How well do first-principles methods describe BaPt2Sb2 (P4/nmm)?

Band gap: calculated: r²SCAN+rVV10 0.00 eV; HSE06 hybrid DFT 0.00 eV; r2SCAN meta-GGA 0.00 eV | expt.: 0 eV (CaBe2Ge2 type, a metal, no gap)